Computed values

| crystal | case | theory | remark | E(+4/+2) − EV, with EV of amorphous In2O3 [eV] | E(+2/0) − EV, with EV of amorphous In2O3 [eV] |
|---|---|---|---|---|---|
| an O vacancy with added NH near the interface of amorphous HfO2 on amorphous In2O3 | 2.0 Å into the amorphous HfO2 from interface 1 | HSE | one site in one model; the passivant doesn't stay bonded at the defect; includes a wider rearrangement of the stack; this method missed its lab check | 1.83 | 1.86 |